tetragonal CuIn<sub>2</sub>AsS<sub>2</sub>(100) slab (space group I-4m2), 8.1 Å film by HSE12 => ionization potential 5.37 eV
rhombohedral Rb<sub>2</sub>O(11-20) slab (space group R-3m), 8.3 Å film by DFT-HSE06 => ionization potential 2.42 eV